Computed values

| compound | symmetry | system | functional | result |
|---|---|---|---|---|
| GaB4P5 | R3m | -1.5% biaxial strain in the (0001) plane | MS0 | DOS within ~0.2 eV of EF 0.083 states/eV per atom |
| cubic NbCoNiAl | F-43m, No. 216 | - | PBEsol | DOS within ~0.2 eV of EF 1.010 states/eV per atom; mean magnitude of the group velocity on the Fermi surface 2.158 10⁵ m/s; spin polarization near the Fermi level -21.30 %; Hill shear modulus 49.02 GPa; isotropic Young's modulus in the Voigt–Reuss–Hill (VRH) scheme 136.1 GPa; elastic constant C11 233.5 GPa |
| Sn6PdSe2 | P-62m | - | WC | DOS within ~0.2 eV of EF 0.419 states/eV per atom |
| rhombohedral In3GaBSb5 | R3m, No. 160 | under uniaxial strain of -3% in the [0001] direction | MVS | DOS within ~0.2 eV of EF 0.055 states/eV per atom |